Ba4N2HI (space group R-3m, rhombohedral), Se replacing I, 1-in-4 replacement by DFT-r2SCAN -> lattice constant a 4.146 Å, lattice constant c 44.38 Å, mean distance from the doped site to its 6 nearest neighbours 3.414 Å, change in volume per atom -1.357 %
Al2BNAs2 (space group Cm, monoclinic) by DFT-r2SCAN -> volume 15.2 Å³/atom
Sn4Ir3RhBa2 (space group P-4m2, tetragonal), neutral vacancy on the Sn sublattice (site 3 of 3), supercell size: 30 atoms by DFT-PBEsol -> density of states within about 0.4 eV of the Fermi level 0.582 states/eV per atom
3R delafossite CuYO2, Au replacing Cu, 1-in-7 replacement by DFT-HSE06 -> calculated widest gap near the Fermi level 3.860 eV, calculated gap between filled and empty levels 3.860 eV [expt.: undoped CuYO2 (phase not stated): optical gap = 3.5 eV]
Zn3AuPt2Y3 (space group P-62m, hexagonal), (10-10) face, slab thickness = 12.6 Å by DFT-r2SCAN -> surface energy 1.57 J/m2
Sr2Ag (space group I4/mcm) by DFT (LDA) -> density of states within about 0.2 eV of the Fermi level 0.857 states/eV per atom
Bi2Ba5O2 (space group C2/m, monoclinic), (010) face, slab thickness = 8.3 Å by r2SCAN+D3(BJ)-ATM (remark: doubtful: the gap is so narrow that the bands may be crossed or inverted) -> calculated smallest direct gap 0.144 eV
RhCo2NiAl4 (space group R-3m), Pb substituting for Al (8-fold site), 6.25% Pb by DFT-PBEsol -> density of states within about 0.4 eV of the Fermi level 0.508 states/eV per atom, spin polarisation near the Fermi level -2.65 %, net spin moment of the cell 5.129 μB, largest spin moment on one atom 0.533 μB
Zn2PtY3 (space group P-3m1, trigonal), neutral vacancy on the Y sublattice (8-fold site), supercell size: 36 atoms by DFT-r2SCAN -> mean outward shift of the defect site's first shell of neighbours -0.437 Å, largest shift of a host atom 0.752 Å
InGe6Te8 (space group R-3, rhombohedral), 2D sheet, layer count 1 by DFT-HSE06 (remark: doubtful: it includes the strain energy of another functional's geometry) -> formation energy -0.01 eV/atom
CoNi4 (space group C2/m) by DFT-r2SCAN -> lattice constant a 4.252 Å, lattice constant b 2.456 Å, lattice constant c 10.20 Å, density 9.244 g/cm³, mean distance to the nearest neighbour 2.455 Å, mean distance from Co to its 12 nearest neighbours 2.462 Å
VTa3Hf2C6 (space group C2/m, monoclinic), (100) face, slab thickness = 9.4 Å by DFT-HSE06 (remark: doubtful: it includes the strain energy of another functional's geometry) -> surface energy 3.76 J/m2
Zn5Hg2Te7 (space group I-4m2, tetragonal), neutral Te self-interstitial, supercell size: 28 atoms by DSH -> calculated widest gap near the Fermi level 1.398 eV, calculated gap between filled and empty levels 1.398 eV
Al2C (space group P63/mmc, hexagonal), (10-10) face, slab thickness = 13.5 Å by DFT-HSE06 (remark: doubtful) -> electron affinity 3.20 eV
CoRuMo2Ta4 (space group R-3m, rhombohedral), Ti replacing Mo, 1-in-8 replacement by DFT-PBEsol -> substitution energy 0.57 eV
Ir8SiO15 (space group P1, triclinic), pair in the far arrangement by DFT-PBEsol -> shortest distance between the two Si atoms 3.020 Å
Ag8As (space group I4/mmm, tetragonal), (100) face, slab thickness = 13.0 Å by r2SCAN+SOC (remark: doubtful: it includes the strain energy of another functional's geometry) -> surface energy 1.01 J/m2
Ta5V4Mo (space group Cm) by DFT-r2SCAN -> mean distance from V to its 8 nearest neighbours 2.726 Å, mean distance from Ta to its 8 nearest neighbours 2.763 Å
TaTi2Sb (space group P4/mmm, tetragonal) by SevenNet-0 (machine-learned potential) -> lowest optical phonon at the zone centre (negative if imaginary) 93.44 cm⁻¹
YLaPS (space group R3m, rhombohedral), neutral vacancy on the Y sublattice, 52-atom cell, chemical potentials of the pure elements by OFR2 (remark: doubtful: it includes the strain energy of another functional's geometry) -> formation energy 3.78 eV
Ga3AlNi10Mn2 (space group Amm2, orthorhombic) by MACE-MPA-0 (machine-learned potential) -> formation energy -0.27 eV/atom
W2Nb2Se5Te3 (space group P1, triclinic) by r2SCAN+D3(BJ) -> density of states within about 0.4 eV of the Fermi level 0.476 states/eV per atom
Zr6B2CS3 (space group C2/m, monoclinic) by WC -> density of states within about 0.4 eV of the Fermi level 0.346 states/eV per atom
In3Pd2 (space group P-3m1, trigonal), Sn replacing Pd, 1-in-12 replacement by r2SCAN+rVV10 (remark: doubtful) -> density of states within about 0.4 eV of the Fermi level 0.234 states/eV per atom
ordered Cs1.5Li1.5As (space group R-3m, rhombohedral), Sn replacing As, 1-in-8 replacement by TASK -> net spin moment of the cell 1 μB, largest spin moment on one atom 0.211 μB
HfTi2N (space group Cmmm), Pb substituting for Ti, 1 in 18 by mBEEF (remark: doubtful: it includes the strain energy of another functional's geometry) -> substitution energy 3.17 eV
AlAu4Pd (space group Amm2, orthorhombic), (010) face, slab thickness = 8.0 Å by HISS+SOC -> density of states within about 0.2 eV of the Fermi level 0.348 states/eV per atom
InSb by DFT-HSE06 -> calculated widest gap near the Fermi level 0.367 eV, calculated gap between filled and empty levels 0.367 eV [expt.: band gap = 0.17 eV (298 K, direct)]
CdMgSi2P4 (space group I-4, tetragonal), Bi replacing Cd, 1-in-4 replacement by DFT-HSE06 -> calculated gap between filled and empty levels 0.000 eV
W7Ti (space group Im-3m, cubic), Hf replacing Ti, 1-in-4 replacement by DFT-HSE06 -> substitution energy 0.79 eV
Ir2UGe2 (space group P4/nmm, tetragonal) by DFT-PBEsol (remark: not the ground state) -> volume 17.3 Å³/atom
SnTiHfS6 (space group R3, rhombohedral), 2D sheet, layer count 1 by rVV10 -> hole mass (harmonic mean over directions) 0.274 m_e